{"formula": "FeNi(112̄0)", "sg": "P6̄m2", "case": "7.4 Å film", "xc": "DFT-PBEsol", "surface energy [J/m²]": 2.62}
{"formula": "Al₂NiCo(001)", "sg": "P2₁", "case": "18.3 Å film", "xc": "DFT-PBEsol", "surface energy [J/m²]": 2.73}
{"formula": "Al₃Co₂(100)", "sg": "C2/m", "case": "11.1 Å film", "xc": "DFT-PBE", "remark": "doubtful: it includes the strain energy of another functional's geometry", "surface energy [J/m²]": 1.31}
{"formula": "Pt₂Si₃(0001)", "sg": "P6₃/mmc", "case": "18.1 Å film", "xc": "PET-OMat-S (machine-learned potential)", "surface energy [J/m²]": 1.05}